First-principles data

LAK on r2SCAN geometries run on amorphous indium gallium zinc oxide with an atomic ratio of In:Ga:Zn = 4:1:1, H atom (neighbours Zn at 1.60 Å (which has 3 O), In at 1.83 Å (4 O); nearest O at 2.29 and 2.50 Å) at an O vacancy with one H 2.9 Å away (charge -1; as H on metal; the missing O was bonded to 3 In and 1 Zn; the metals nearest to the vacant site are In at 1.9 Å, In at 2.1 Å, Zn at 2.2 Å, In at 2.2 Å and In at 3.6 Å) (remark: such values missed their lab check, which had only other elements; a learned potential made the glass; it may ionize in a larger cell; metals trap two of the electrons, and in HSE06 such forms are almost never as stable as charge +1) finished: quadrupole coupling C_Q of ²H = 0.065 MHz, field-gradient asymmetry η = 0.60